trigonal Cd2Rh3Sb (space group P-3m1, no. 164), in the unit cell of Rh3Zn2Sb by SevenNet-l3i5 (machine-learned potential) (remark: without LO-TO splitting) => maximum zone-center phonon frequency (no LO-TO splitting) 232 cm⁻¹
rhombohedral Br6Mo (space group R-3, no. 148), 8 GPa by DFT-LDA => volume per atom 21.8 A^3/atom
tetragonal AuK5O2Se (space group P4/mmm, no. 123) by BLYP => enthalpy of formation -1.25 eV/atom
trigonal S5Sn3Te (space group P31m, no. 157) by vdW-DF-C09 (remark: doubtful: it relaxed to a cell whose proportions differ from the given one's by over 8%) => enthalpy of formation -0.57 eV/atom